| Crystal | Functional | Remark | E_diss at 0 K [eV] |
|---|---|---|---|
| the gas-phase dissociation Y(OH)(OEt)2⁻ → Y(OEt)2⁻ + OH | ωB97M-V//ωB97X-D3(BJ) | not checked against measurements | 4.83 |
| the gas-phase dissociation Hf(NiPr2)(OMe)3⁻ → Hf(OMe)3⁻ + NiPr2 | ωB97M-V//ωB97X-D3(BJ) | not checked against measurements; the ion is at best metastable | 2.95 |